DFT results

Q: What does r2SCAN give for Br substituting for O in α-Ga2O3 [R-3c] (1 in 24)?
A: The substitution energy is 7.63 eV.

Q: What does BEEF-vdW give for monoclinic Hf3TaNb2C6 [C2/m, no. 12]?
A: The average DOS within approximately ±0.4 eV of the Fermi level is 0.301 states/eV per atom.

Q: What does PBEsol+DMFT give for neutral antisite rhodium on the selenium sublattice in rhombohedral NaRhSe2 [R-3m, no. 166] (supercell of 28 atoms)?
A: The highest long-lived on-site d-electron moment in the paramagnetic (PM) phase is 0.838 Bohr magnetons and the max. d-shell μ_inst is 1.346 Bohr magnetons.

Q: What does r2SCAN give for a (010) slab of orthorhombic CeIrSb [Pnma, no. 62] (t_film = 6.8 Å)?
A: The ionization energy is 3.57 eV.